TM predicts that the (100) AlZn2NO2 surface in Cmc2_1 (9.5 Å film) (remark: doubtful: it includes the strain energy of another functional's geometry) has a specific surface energy of 1.03 J m-2.
Experimentally, Se (P3121) has a mean surface energy of 0.291 J/m² (sessile drop). HSE06 hybrid DFT gives the (100) Se surface in Cmcm (12.4 Å film) (remark: doubtful: it includes the strain energy of another functional's geometry) a specific surface energy of -0.05 J m-2.
SevenNet-l3i5 (machine-learned potential) predicts that the (110) ZnZrSc2 surface in P4/mmm (4.5 Å film) has a specific surface energy of 0.75 J m-2.
DFT (PBEsol) gives the (010) Ga2HgSe2 surface in C2/m (7.5 Å film) a specific surface energy of 0.50 J m-2.
HSE06 hybrid DFT predicts that the (110) ZnRhZrMg surface in F-43m (9.1 Å film) (remark: doubtful: it includes the strain energy of another functional's geometry) has a specific surface energy of 1.48 J m-2.
PET-OMat-S (machine-learned potential) gives the (110) Ga4Au2Sr3 surface in C2/m (8.3 Å film) a specific surface energy of 0.60 J m-2.
HSE06 hybrid DFT predicts that the (100) PdRh2La2 surface in P4/mbm (11.0 Å film) (remark: doubtful: it includes the strain energy of another functional's geometry) has a specific surface energy of 1.01 J m-2.
DFT (PBEsol) predicts that the (11-20) Al3GaN3As surface in P3m1 (6.5 Å film) has a specific surface energy of 0.81 J m-2.
DFT (PBEsol) gives the (10-11) Fe6ScGe6 surface in P6/mmm (3.8 Å film) (remark: not the ground state) a specific surface energy of 1.65 J m-2.
mBEEF gives the (10-10) Al3AuY3Si2 surface in P-62m (12.0 Å film) (remark: doubtful: it includes the strain energy of another functional's geometry) a specific surface energy of 1.00 J m-2.
PET-OMat-S (machine-learned potential) gives the (11-20) K6AsBi surface in P-6m2 (5.9 Å film) a specific surface energy of 0.13 J m-2.
r2SCAN meta-GGA gives the (010) NbTa2Sc3C6 surface in C2/m (14.3 Å film) a specific surface energy of 3.28 J m-2.